Simulation summary

ordered In0.5Al0.5N (space group No. 156), -0.75% biaxial strain in the (0001) plane by DFT (LDA) (remark: doubtful) => average ε∞ 6.074
CaSn2ZnO4 (space group P4mm), at 2 GPa by DFT (LDA) => cell volume per atom 14 A^3/atom